bare Cu(111) surface, surface Cu atom (bonded to 9 Cu, and to In of the adsorbate; level with the adsorbate-free surface's top heavy atom; one of 2 alike) beside reacted InI3 (split into In (on Cu) and 3 × I (on Cu)), coverage = 1.14/nm2 by r²SCAN on r²SCAN+rVV10 geometries (remark: other products may be lower) -> Bader charge on Cu in the ground state -0.08 e, Bader charge on Cu in the core-hole state, including the charge of the hole 0.41 e, initial-state ΔBE(Cu 2p3/2) range across like atoms (max − min) 0.09 eV